Calculated properties

At the r2SCAN+D3(BJ) level, RuO₄ (ruthenium tetraoxide) (space group I4̄2m, #121) shows a lowest optical phonon frequency at Γ (imaginary shown as negative) of 101.8 cm⁻¹.

According to LDA+SOC, BiFeO₆PbSr (space group F4̄3m, #216) (same cell size and shape as SrPbFeNbO₆) has a density of states within about 0.2 eV of the Fermi energy of 0.608 states/eV per atom, a maximum atom-resolved spin moment of 2.700 μB and a largest absolute orbital contribution to an atom's magnetic moment of 0.098 μB.

At the r2SCAN meta-GGA level, CoGaPtZn (space group F4̄3m, #216) (remark: not the ground state) shows an atomic volume of 13.4 A^3/atom.

According to PET-OMAD-S (machine-learned potential), Al₅Ge₃ (space group Cmmm, #65) has a heat of formation of 0.10 eV atom⁻¹.